1. Zr2Si (I4/mcm), +3% biaxial strain in the (001) plane: revPBE mean density of states in a window of roughly ±0.2 eV centred on EF 0.468 states/eV per atom